| compound | symmetry | method | remark | top zone-centre optical mode [cm-1] |
|---|---|---|---|---|
| ordered Mg₀.₂Hg₀.₂Zn₀.₆S₀.₆Te₀.₄ | Cm, monoclinic | DFT (r2SCAN) | without LO-TO splitting | 340 |